DFT results

When LiBa2GaS4 [P21/m] is calculated with r2SCAN+rVV10, the 5p-projected electron count per Ba site in the occupied bands is 6.0, the VBM-referenced center of mass of the occupied Ba 5p partial DOS is -11.96 eV, the 4s-projected electron count per Ga site in the occupied bands is 0.9, the VBM-referenced center of mass of the occupied Ga 4s partial DOS is -7.63 eV, the 4p-projected electron count per Ga site in the occupied bands is 1.8 and the 3p-projected electron count per S site in the occupied bands is 5.2.
We ran r2SCAN+rVV10 on C6H3ClN2O4 [P2_12_12_1, No. 19] and found that its 2p-projected electron count per C site in the occupied bands is 2.7, its VBM-referenced center of mass of the occupied C 2p partial DOS is -4.83 eV, its 1s-projected electron count per H site in the occupied bands is 0.7, its VBM-referenced center of mass of the occupied H 1s partial DOS is -5.59 eV, its 2p-projected electron count per O site in the occupied bands is 4.3 and its VBM-referenced center of mass of the occupied O 2p partial DOS is -3.44 eV.
When AgGa2Se4 [P-42m] is calculated with r2SCAN+rVV10, the 4d-projected electron count per Ag site in the occupied bands is 9.7, the centroid of the occupied Ag 4d PDOS (EF = 0) is -3.67 eV, the 4s-projected electron count per Ga site in the occupied bands is 1.0, the centroid of the occupied Ga 4s PDOS (EF = 0) is -7.37 eV, the 4p-projected electron count per Ga site in the occupied bands is 1.7 and the 4p-projected electron count per Se site in the occupied bands is 4.5.
When TiZr2Te4 [C2/m, No. 12] is calculated with r2SCAN+rVV10, the 5p-projected electron count per Te site in the occupied bands is 4.4 and the centroid of the occupied Te 5p PDOS (EF = 0) is -3.57 eV.